DFT results

With PBE, we obtain for the (110) face of Ru₂HgSi in P4/mmm (4.1 Å film) an electron work function of 4.28 eV.
With r²SCAN, we obtain for the (110) face of NaCl-type LaAs (15.3 Å film) an electron work function of 3.32 eV.
With PBEsol, we obtain for the (100) face of CoNiAl₂ in P2₁ (13.7 Å film) an electron work function of 4.63 eV.
With PBEsol, we obtain for the (112̄0) face of HfMoN₂ in P6̄m2 (4.4 Å film) an electron work function of 3.95 eV.